Crystal, Symmetry, System, Method, Remark, Energy to exchange two nearby atoms [eV]
inverse perovskite Sr₃GeO, "Pnma, No. 62", "Ge–Sr antisite pair, charge: 0", r2SCAN+rVV10, -, 6.95
Ta4Co2C, Fd-3m, "Co and Ta on each other's sites, charge: 0", r2SCAN, -, 1.44
CaCN₂, "R3̄m, No. 166", "C–N antisite pair, charge: 0", r2SCAN, -, 3.02
CuBa₂O₃, "Immm, No. 71", "Ba–Cu antisite pair, charge: 0", r2SCAN, "ends as another defect, in which an exchanged atom lies far from the site that it was given", 3.32